{"compound": "Sc5Au3", "space_group": "P63/mcm", "method": "DFT-r2SCAN", "nearest neighbours (Sc–Sc) [Å]": 2.79, "nearest neighbours (Sc–Au) [Å]": 2.87}
{"compound": "CsSnI₄", "space_group": "Cmcm, orthorhombic", "method": "r2SCAN+rVV10", "nearest neighbours (Sn–I) [Å]": 2.82, "nearest neighbours (Cs–I) [Å]": 4.08}